Simulation summary

HSE06 on r²SCAN geometries run on amorphous In-Ga-Zn-O (In:Ga:Zn = 2:3:1), O atom (bonded to 2 In, 1 Ga and 1 Zn; 2.80 Å from the defect) at an O vacancy holding one H (charge -1; as H on metal; the missing O was bonded to 1 In and 2 Ga; nearest metals Ga at 1.8 Å, Ga at 1.8 Å, In at 2.1 Å, Ga at 3.6 Å and Ga at 3.6 Å) (remark: such values missed their lab check; a learned potential made the glass; it may ionize in a larger cell; metals trap two of the electrons, and in HSE06 such forms are almost never as stable as charge +1) finished: quadrupole coupling C_Q of ¹⁷O = 3.16 MHz
r²SCAN run on amorphous GaZnO_x (Ga/Zn = 5/1), O atom (bonded to 3 Ga; 3.21 Å from the defect) at an O vacancy (charge 0; the missing O was bonded to 3 Ga; nearest metals Ga at 1.6 Å, Ga at 1.6 Å, Ga at 2.3 Å, Ga at 3.3 Å and Ga at 3.7 Å) (remark: such values missed their lab check; a learned potential made the glass) finished: quadrupole coupling C_Q of ¹⁷O = 4.40 MHz, field-gradient asymmetry η = 0.28
r²SCAN+rVV10 run on antipolar o-ZrO2 (001) film (Pbca, freestanding, 6 cation layers thick), indexed on a 10.1 × 5.3 × 5.1 Å cell, at +3% biaxial strain, bare (remark: not checked against measurements) finished: mean bond length in cation layer 1 (counted from the surface, mean of both faces) = 2.048 Å, mean bond length in cation layer 2 (counted from the surface, mean of both faces) = 2.163 Å, mean bond length in cation layer 3 (counted from the surface, mean of both faces) = 2.176 Å
RPBE//rev-vdW-DF2 run on decomposition of surface-bound Al(CH3CH(CH3)O)Cl to adsorbed Al(CH3CH(CH3)O) and an adsorbed chlorine atom on the aluminum-terminated (110) face of γ-TiAl finished: activation barrier from the adsorbed reactant = 0.67 eV
r²SCAN + SOC + Boltzmann transport run on tetragonal lutetium palladium silicide LuPd2Si2 (I4/mmm) (remark: the same calculation in r2SCAN missed its lab check) finished: phonon-limited resistivity at 295 K (along a) = 22.8 μΩ cm, phonon-limited resistivity at 295 K (along c) = 9.61 μΩ cm, phonon-limited resistivity at 295 K (averaged over directions) = 15.6 μΩ cm
rev-vdW-DF2 run on F loss from adsorbed Mo(NH)F to give Mo(NH)* and F* on β-Mo2N(001) with Mo/N termination finished: Mo-F distance in the transition state (breaking bond) = 2.66 Å, magnitude of the transition state's imaginary frequency (rigid slab) = 66 cm-1, net Bader charge on the adsorbate in the transition state = -0.83 e, zero-point correction to the forward barrier = -0.02 eV
r²SCAN on HSE06 geometries run on cubic carbon (Fd-3m), nitrogen substitutional (N_C), charge 0, spin 1/2, about C3v symmetry, nucleus: C with 4 C at 1.53 to 1.54 Å, 3.73 Å from the atom with the most spin, mean of 3 alike finished: net spin on the atom (in its Voronoi cell) = 0.010 electrons
ωB97X-D3(BJ) run on gaseous MoOF3⁺, singlet, cation of: trifluorooxomolybdenum finished: zero-point energy = 0.307 eV, lowest harmonic wavenumber = 194 cm-1, highest harmonic wavenumber = 1200 cm-1